crystal, symmetry, method, result
KH2PO3S, Cm, r²SCAN, bulk modulus 26 GPa
Gd3ZnO, "Pm-3m, #221", r²SCAN, real dielectric function ε_1(633 nm) -0.98; absorptive part ε_2 of the complex permittivity for 633 nm light 17
C12N2Br2F8, "P2_1/c, #14", r²SCAN+rVV10, N–N nearest-neighbor distance 1.27 Å; minimum C–F interatomic distance 1.33 Å; C–C nearest-neighbor distance 1.38 Å; minimum C–N interatomic distance 1.39 Å; minimum C–Br interatomic distance 1.86 Å
C9H16N2O6, Cc, r²SCAN+rVV10, minimum H–N interatomic distance 1.02 Å; minimum H–O interatomic distance 1.04 Å; minimum C–H interatomic distance 1.09 Å; minimum C–O interatomic distance 1.23 Å
ErPaN2Se, "I4mm, #107", r²SCAN, electron effective mass in the ab plane 1.3 m0; m_e*[001] 3.0 m0
FeTi3Sb2(PO4)6, R3, r²SCAN+U, cell volume per atom 13.4 A^3/atom
Gd(OH)2Cl, "Pnma, #62", r²SCAN+rVV10, electric field gradient (EFG) V_zz at gadolinium nuclei 16.8 ×10²¹ V/m²; EFG asymmetry (Gd) 0.03; Gd quadrupolar coupling constant C_Q (absolute value) 517 MHz; position of the highest-frequency peak in the gadolinium NQR spectrum 259 MHz; electric field gradient (EFG) V_zz at chlorine nuclei -4.52 ×10²¹ V/m²; EFG asymmetry (Cl) 0.51
Eu2(CN2)F2, "P-3m1, #164", r²SCAN, calculated band gap E_g 0.34 eV